Crystal, Case, Theory, Remark, Reaction energy (each species adsorbed separately) [eV]
decomposition of adsorbed star-like C4 to adsorbed CCC and an adsorbed C atom over Ru(0001), star-C4: three bare carbon atoms around a fourth, r2SCAN+rVV10//rev-vdW-DF2, not checked against measurements, -0.83
the reaction Al(CH3)3* → Al(CH3)2* + CH3* on Mo(321), -, optB88-vdW//rev-vdW-DF2, this method puts whole depositions too far uphill, -0.70